1. CrCoSeTe (P3m1): PBEsol formation energy from the elements -0.1 eV atom⁻¹